First-principles data

At the PBE0-D3(BJ)//ωB97X-D3(BJ) level, the reactant complex of the gas-phase ligand exchange Sc(acac)3 + BH3 → ScH(acac)2 + BH2OC(CH3)(CHC(CH3)(O)) (singlet; acac: acetylacetonate) (remark: not checked against measurements) shows an enthalpy at 298 K with respect to the infinitely separated reactants of -75.4 kJ mol⁻¹.
At the B3LYP-D4/C-PCM level, TS3 of F⁻ attack on the Si-O bond of the Si(OSiH3)F2-OSiH3 cluster model of SiO2 in aqueous solution (6 further explicit waters, etchant at 1 mol/L, associative path; at this point: 2 H transfers) shows a length of the Si–O bond to the leaving group of 1.791 angstrom and an unsigned wavenumber of the imaginary mode of 638 cm⁻¹.
According to HSE06, In_i point defect near the interface of a-HfO2 on a-In3GaZn2O8 (6.2 Å into the amorphous In3GaZn2O8 from interface 2, bonded to 6 O at charge +3, Fermi level at the VBM of amorphous In3GaZn2O8, against tetragonal In) (remark: one site in one model; includes a wider rearrangement of the stack; the defect moves or rebonds away from this site; not converged with the cell's size; a hybrid's energy for a metal is a doubtful reference; not checked against measurements) has an E_form(q = +3) of -6.86 eV.
According to r2SCAN, a freestanding [001]-oriented nanowire, 1.06 nm in diameter, of Al3Ti (titanium trialuminide) (space group #139) (D022 structure, 48 atoms per repeat, as Al36Ti12) has a N_broken/N_bulk for bonds no longer than 3.24 Å in the ideal cut of 26 % and a fraction of undercoordinated atoms in the ideal bulk-cut structure of 67 %.
According to r2SCAN+rVV10//rev-vdW-DF2, bond scission in PH3* yielding PH2* + H* on hexagonal MoSi2(10-11) terminated by Si atoms (remark: not checked against measurements; the surface itself rearranges) has a reaction energy at infinite separation of the adsorbed species of -1.07 eV.
At the B3LYP-D4/C-PCM level, the second transition state in the aqueous cleavage of the Si-Si bond of SiHF-Si on an edge of a ten-atom cage cut from silicon and capped with H, as on a (100) face (a cluster model of silicon) by NH2O⁻ (3 further explicit waters, etchant at 1 mol/L, associative path; at this point: Si-O forms and H transfer) shows a length of the Si–Si bond to the leaving group of 2.433 angstrom, an unsigned wavenumber of the imaginary mode of 588 cm⁻¹, a Si-O distance (forming bond) of 2.064 angstrom and a forming bond–leaving group bond angle of 91 deg.
According to RPBE on rescaled rev-vdW-DF2 geometries, outward diffusion of O at the Sc-terminated ScSi(010) surface (axes c < a < b, the most weakly bound atom of an adsorbed layer of 10.3 O atoms/nm² (6 per cell), with the others left on the surface, from its most stable site up to 2.15 Å deep to that on the surface) (remark: not checked against measurements; a whole plane shifted sideways, so it may depend on the slab's size; metastable, as a structure with another adatom moved lies lower; the saddle leads to a state with another adatom moved; not the effective barrier, as the route passes a lower minimum that would trap the atom) has an ETS − EIS without zero-point energy of 0.13 eV.
According to rev-vdW-DF2 on r2SCAN+rVV10 geometries, one B atom on free-standing single-layer 1H-WSe2 with an opposite-face Se divacancy of minimal separation (remark: r2SCAN+rVV10 missed the one such barrier measured; bonds of the sheet break open; partly strain, at r2SCAN+rVV10's lattice constant) has a saddle-point energy for passage through the sheet relative to the isolated atom of -5.00 eV and a transition-state energy for passing through, relative to an adatom on the pristine sheet of -2.90 eV.